First-principles data

Dy-substituted wurtzite GaN (8.33% cation-site substitution), zero stress, single Ga44Dy4N48 SQS, homogeneous polarization switching via the nonpolar h-BN-like phase | GGA-PBEsol (remark: not checked against measurements) | polarization reversal barrier 395.0 meV per formula unit | energy difference between the reversed and initial states at fixed dopant positions 0.3 meV per formula unit | c-axis spontaneous polarization, half the polarization change on switching 127.3 μC cm⁻²